{"compound": "(100) tetragonal CeCo2Ge2 surface", "space_group": "I4/mmm", "system": "4.0 Å film", "method": "PBEsol+SOC", "magnetic moment [μB per atom]": 0.00}
{"compound": "tetragonal BaMnRhP2", "space_group": "I-4m2", "method": "r²SCAN", "unit-cell parameter a [Å]": 3.940, "cell length c [Å]": 12.35}
{"compound": "(110) L21 TiCo2Ge surface", "system": "6.1 Å film", "method": "r²SCAN", "remark": "doubtful", "computed band gap [eV]": 0.00}
{"compound": "(100) orthorhombic GeO2 surface", "space_group": "Pnma", "system": "9.7 Å film", "method": "EV93", "computed band gap [eV]": 2.99, "experiment": "bulk GeO2 (rutile, P42/mnm): band gap 4.68 eV"}
{"compound": "monoclinic Rb4Mg2IClBr6", "space_group": "C2/m", "method": "HSE06", "V/N [A^3/atom]": 35.7}
{"compound": "Rb3KH4", "space_group": "Pm-3m", "method": "WC", "computed widest band gap in the vicinity of the Fermi level [eV]": 2.446, "computed ε(lowest unoccupied) − ε(highest occupied) [eV]": 2.446}
{"compound": "LaNiGa", "space_group": "P63/mmc", "method": "PET-OMat-S (machine-learned potential)", "remark": "doubtful: it relaxed to a cell whose proportions differ from the given one's by over 8%", "frequency of the lowest Γ-point optical mode (negative values denote imaginary frequencies) [1/cm]": 74.96}
{"compound": "alpha-copper(II) orthovanadate", "space_group": "P-1", "system": "B incorporated on the Cu sublattice (5-fold site), 1 out of 6", "method": "HISS", "computed ε(lowest unoccupied) − ε(highest occupied) [eV]": 2.187, "net μ_spin per cell [Bohr magnetons]": 4, "maximum atom-resolved spin moment [Bohr magnetons]": 0.803}
{"compound": "(110) tetragonal SnMoO4 surface", "space_group": "I41md", "system": "4.7 Å film", "method": "PET-OMat-S (machine-learned potential)", "remark": "not the ground state", "surface energy γ [J m-2]": 0.70}
{"compound": "monoclinic MgCdZnS3", "space_group": "Cm", "system": "neutral V(Mg), 36-atom cell, from the pure elements", "method": "r²SCAN+D3(BJ)-ATM", "remark": "doubtful: it includes the strain energy of another functional's geometry", "defect formation energy [eV]": 6.39}
{"compound": "rhombohedral ordered Ge0.75Si0.25", "space_group": "R3m", "system": "neutral Si(Ge) (site 3 of 6), 72-atom cell, Ge-rich", "method": "GGA-PBEsol", "remark": "doubtful: the cell isn't fully relaxed", "defect formation energy [eV]": -0.08}
{"compound": "tetragonal Nb2FeB2", "space_group": "P4/mbm", "system": "neutral V(Fe), 30-atom cell, from the pure elements", "method": "PET-OMat-S (machine-learned potential)", "defect formation energy [eV]": 1.97}
{"compound": "sulvanite-type Cu3VSe4", "system": "neutral H(i), 32-atom cell", "method": "GGA-PBEsol", "net μ_spin per cell [Bohr magnetons]": 1.003, "maximum atom-resolved spin moment [Bohr magnetons]": 0.731}
{"compound": "RuIr8", "space_group": "I4/mmm", "system": "(110) surface, 11.5 Å film", "method": "HISS", "DOS near EF (about ±0.2 eV) [states/eV per atom]": 0.737}
{"compound": "tetragonal LaZn2Al2", "space_group": "I4/mmm", "system": "neutral V(Al), 25-atom cell", "method": "HSE06", "DOS near EF (about ±0.4 eV) [states/eV per atom]": 0.302}
{"compound": "tetragonal K2Na2SSe", "space_group": "P4mm", "system": "I(S), 1 in 4", "method": "r²SCAN", "unit-cell parameter a [Å]": 4.769, "cell length c [Å]": 7.804, "mean distance between the dopant and its 4 nearest neighbours [Å]": 3.227, "per-atom volume change ΔV/V0 [%]": 8.376}
{"compound": "Zr5Ag", "space_group": "P4/mmm", "system": "neutral Zr-on-Ag antisite, 24-atom cell, Ag-rich", "method": "r²SCAN+rVV10", "defect formation energy [eV]": 1.23}
{"compound": "tetragonal ScZrTi2P2", "space_group": "I4mm", "method": "r²SCAN", "DOS near EF (about ±0.4 eV) [states/eV per atom]": 0.699}
{"compound": "orthorhombic Ni2Si", "space_group": "Pmmn", "method": "SOGGA11", "DOS near EF (about ±0.4 eV) [states/eV per atom]": 0.471}
{"compound": "tetragonal AgGaSn2", "space_group": "P4/mmm", "method": "HISS", "incompressibility [GPa]": 59}
{"compound": "cubic Ca2PtPd", "space_group": "Fm-3m", "system": "Li(Pd), 1 in 8", "method": "r²SCAN", "DOS near EF (about ±0.4 eV) [states/eV per atom]": 0.269}
{"compound": "(110) monoclinic ordered NaCl0.8Br0.2 surface", "space_group": "C2/m", "system": "15.1 Å film", "method": "HISS", "VBM depth below vacuum [eV]": 7.80}
{"compound": "tetragonal K2MgCl2I2", "space_group": "I4/mmm", "system": "neutral V(Mg), 35-atom cell, from the pure elements", "method": "r²SCAN", "defect formation energy [eV]": 6.11}
{"compound": "AgCu4Al3", "space_group": "P3m1", "method": "GGA-PBEsol", "DOS near EF (about ±0.4 eV) [states/eV per atom]": 0.296}